1. SrMgPtGe$_{2}$ (space group I-4m2, No. 119): PET-MAD-S 1.6 (machine-learned potential) heat of formation -0.70 eV atom⁻¹
2. In$_{2}$B$_{2}$As$_{3}$Sb (space group Cm, No. 8): PET-OMAD-S (machine-learned potential) heat of formation 0.18 eV atom⁻¹
3. Ti$_{3}$Ni$_{2}$Ga (space group P4/mmm, No. 123): r²SCAN heat of formation -0.40 eV atom⁻¹
4. KRbSrCd$_{2}$S$_{4}$ (space group Cm, No. 8): PET-OMat-S+D3(BJ) (machine-learned potential) heat of formation -1.26 eV atom⁻¹
5. Ru$_{2}$RhAl$_{3}$ (space group P4/mmm, No. 123): optB88-vdW heat of formation -0.81 eV atom⁻¹
6. Ti$_{2}$MoZr$_{6}$N$_{3}$ (space group C2/m, No. 12): LDA (remark: doubtful: it includes the strain energy of another functional's geometry) heat of formation -1.08 eV atom⁻¹
7. BaMgAsH (space group P4/nmm, No. 129): r²SCAN heat of formation -1.00 eV atom⁻¹
8. Ba$_{2}$Ag$_{2}$O$_{3}$ (space group C2/m, No. 12): r²SCAN+D4 (remark: doubtful: it includes the strain energy of another functional's geometry) heat of formation -1.67 eV atom⁻¹
9. CdSbBr (space group P2$_{1}$/m, No. 11): PET-OMAD-S+D3(BJ) (machine-learned potential) heat of formation -0.45 eV atom⁻¹
10. TiVW$_{6}$ (space group P4/mmm, No. 123): PET-MAD-S 1.6 (machine-learned potential) heat of formation -0.11 eV atom⁻¹
11. LaPtPb$_{3}$ (space group I4mm, No. 107): GGA-PBEsol heat of formation -0.35 eV atom⁻¹
12. Cd5SSeTe3 (space group R3m): LAK (remark: doubtful: it includes the strain energy of another functional's geometry) heat of formation -0.68 eV atom⁻¹
13. Zr$_{2}$SnSe$_{6}$ (space group P-3m1, No. 164): GGA-PBEsol (remark: doubtful: it includes the strain energy of another functional's geometry) heat of formation -1.02 eV atom⁻¹
14. Y$_{3}$Au$_{3}$Ag$_{3}$Al$_{2}$Ga (space group Imm2, No. 44): TM (remark: doubtful: it includes the strain energy of another functional's geometry) heat of formation -0.48 eV atom⁻¹
15. Y$_{2}$GaAlN$_{4}$ (space group P3m1, No. 156): PET-OMAD-S (machine-learned potential) heat of formation -1.16 eV atom⁻¹
16. Ga$_{2}$PSb (space group C2/m, No. 12): PET-OMat-S (machine-learned potential) heat of formation -0.01 eV atom⁻¹
17. Sr$_{3}$CaS$_{4}$ (space group Cmmm, No. 65): MS-PBEl heat of formation -2.21 eV atom⁻¹
18. Nb$_{2}$Ge (space group P-62m, No. 189): r²SCAN-L heat of formation -0.34 eV atom⁻¹
19. AlGeO$_{3}$ (space group P-31m, No. 162): vdW-DF-cx (remark: doubtful: it includes the strain energy of another functional's geometry) heat of formation -2.45 eV atom⁻¹
20. D022 MoNi3 (space group I4/mmm): r²SCAN heat of formation -0.03 eV atom⁻¹
21. HgZn$_{3}$STe$_{3}$ (space group R3m, No. 160): OFR2 heat of formation -0.43 eV atom⁻¹
22. GaPSiSe (space group P3m1): r²SCAN+rVV10 heat of formation -0.38 eV atom⁻¹
23. LaCo$_{2}$PbSi (space group I4mm, No. 107): GGA-PBEsol heat of formation -0.39 eV atom⁻¹
24. HfNiSi (space group P4/nmm, No. 129): RPA@r²SCAN heat of formation -0.75 eV atom⁻¹
25. Ca$_{2}$AgGa (space group P4/mmm, No. 123): r²SCAN heat of formation -0.38 eV atom⁻¹
26. CaPdCu$_{2}$ (space group R3m, No. 160): r²SCAN+rVV10 heat of formation -0.23 eV atom⁻¹
27. BeCd2Hg2Te5 (space group P1): HSE06 heat of formation -0.44 eV atom⁻¹
28. IrAsS (space group Pca2$_{1}$, No. 29): PET-OMAD-S (machine-learned potential) heat of formation -0.63 eV atom⁻¹
29. KLaTi$_{2}$O$_{6}$ (space group C2/m, No. 12): SevenNet-0 (machine-learned potential) heat of formation -3.06 eV atom⁻¹
30. Y$_{2}$In$_{2}$GaN$_{5}$ (space group R-3m, No. 166): r²SCAN heat of formation -0.74 eV atom⁻¹
31. LiSO$_{3}$F (space group C2/m, No. 12): SevenNet-l3i5+D3(BJ) (machine-learned potential) heat of formation -1.87 eV atom⁻¹
32. LiAgGa$_{2}$Se$_{3}$Te (space group P1, No. 1): vdW-DF-cx heat of formation -0.58 eV atom⁻¹